DFT results

[r2SCAN+rVV10] P-doped silica glass (PSG, atomic P/Si = 1/8, Si32P4O74 supercell), reaction Si-O + H2O → Si-OH + H-O of one molecule with one Si-O bond, one representative site, d(Si–O) = 1.62 Å, ∠Si–O–Si = 148°, attacked Si bound to 4 O, leaving O to 2 Si (remark: this method missed its lab check on reaction energies; the glass is a bond-switching model): free energy of reaction (each gas at 1 bar, 25 °C) = 0.95 eV, free energy of reaction (each gas at 1 bar, 400 °C) = 1.55 eV, free energy of reaction (each gas at 1 bar, 900 °C) = 2.30 eV
[r2SCAN+rVV10] porous carbon-doped oxide (SiCOH) with a methyl-to-silicon ratio of 2:3 (Si27C18O45H54 supercell), reaction Si-CH3 + HF → Si-F + CH4 of one molecule with one Si-CH3 bond, one site picked for a low-lying product, d(Si–C) = 1.84 Å, attacked Si bound to 3 O + 1 C, leaving C to 3 H + 1 Si, ∠Si–C–X = 109°, 111°, 113° (remark: this method missed its lab check on reaction energies; the glass is a bond-switching model): free energy of reaction (each gas at 1 bar, with the by-product removed to the gas, 25 °C) = -1.66 eV, free energy of reaction (each gas at 1 bar, with the by-product removed to the gas, 400 °C) = -1.61 eV, free energy of reaction (each gas at 1 bar, with the by-product removed to the gas, 900 °C) = -1.50 eV
[r2SCAN+rVV10] amorphous SiCN:H with a hydrogen content of 39 at.% (simulation cell Si36N22C28H54), reaction Si-N + H2S → Si-SH + H-N of one molecule with one Si-N bond, Si bonded to 2 N and 2 C is attacked and N bonded to 1 H and 2 Si leaves, its remaining bonds at 116° and 118° to the one 1.77 Å bond chosen for a low TS (remark: this method missed its lab check on reaction energies; the glass is a bond-switching model; the attacked bond doesn't fully break): free energy of reaction (each gas at 1 bar, 25 °C) = 0.28 eV, free energy of reaction (each gas at 1 bar, 400 °C) = 0.92 eV, free energy of reaction (each gas at 1 bar, 900 °C) = 1.73 eV
[r2SCAN+rVV10] hydrogenated amorphous silicon carbide (a-SiC:H, 42 at.% H, Si40C44H60 cell), reaction Si-C + HF → Si-F + H-C of one molecule with one Si-C bond, at one 1.91 Å bond picked for a low product, with the attacked Si bonded to 1 H and 3 C, and the leaving C to 1 H and 3 Si at angles of 101°, 103° and 131° to the bond (remark: this method missed its lab check on reaction energies; the glass is a bond-switching model): free energy of reaction (each gas at 1 bar, 25 °C) = -1.61 eV, free energy of reaction (each gas at 1 bar, 400 °C) = -1.04 eV, free energy of reaction (each gas at 1 bar, 900 °C) = -0.28 eV